crystal  symmetry  experiment  method  result
TiCe4O4S4  C2/m  -  r²SCAN  magnetization M 0.3 μ_B/atom
InSb2Te  C2/m  -  r2SCAN+rVV10  hyperbolic window width 0.00 eV; mean interband ε″ (800–2500 nm) 46
In8Pd6Mg  R-3  -  r²SCAN  ωp 5.15 eV; RMS Fermi velocity 8.52 ×10⁵ m/s; figure of merit ρ0λ 16.8 ×10⁻¹⁶ Ω m²; smallest principal plasma frequency 4.67 eV; maximum plasma frequency 5.37 eV; ρλ product along the best axis 16.1 ×10⁻¹⁶ Ω m²
Al2PtIrNi2Mn2  P-4m2  -  r²SCAN  ε2 at 0.5 eV excluding the intraband (Drude) term 50; ε2 at 0.75 eV excluding the intraband (Drude) term 22; ε2 at 1 eV excluding the intraband (Drude) term 12; ε2 at 1.25 eV excluding the intraband (Drude) term 8.6; ε2 at 1.5 eV excluding the intraband (Drude) term 11; ε2 at 2 eV excluding the intraband (Drude) term 15
AgPd2Ca3  Cmmm  -  r²SCAN  Ca 3d partial density of states at the Fermi level per eV per Ca atom 0.23; Pd 4d partial density of states at the Fermi level per eV per Pd atom 0.068; Ag 4d partial density of states at the Fermi level per eV per Ag atom 0.020
calcium chromate  I4_1/a  -  r2SCAN shifted to the HSE06 gap  refractive index at 589 nm (E ⊥ c) 2.29; refractive index for 589 nm light polarised parallel to the c-axis 2.22
ZrZn2Ga3  Cmmm  -  r²SCAN  n(Ga 4p) per atom summed over filled states 2.5; occupied Ga 4p band centre relative to EF -3.93 eV
MnO2  Pbcn  MnO2 (β, P42/mnm): formation enthalpy -520 kJ/mol (298.15 K)  r2SCAN+U  ΔEf -1.8 eV atom⁻¹
Ba6Sb2AsN  P2_1/c  -  r2SCAN+rVV10  ΔEf -1.1 eV atom⁻¹
Zr6Fe7Al16  Fm-3m  -  r²SCAN  shear modulus μ 81.5 GPa; Young's modulus E 200 GPa; Poisson ratio (ν) 0.23; density 5.07 g/cm^3; bulk modulus B 122 GPa; universal anisotropic index 0.64
Tl2AgVCl6  C2/m  -  r2SCAN+U+rVV10  E_above_hull 20 meV/atom; density 4.90 g/cm^3; ΔEf with SOC -1.155 eV atom⁻¹
Sc5CCl8  C2/m  -  r²SCAN  hyperbolic window width 0.54 eV; mean interband ε″ (800–2500 nm) 2.9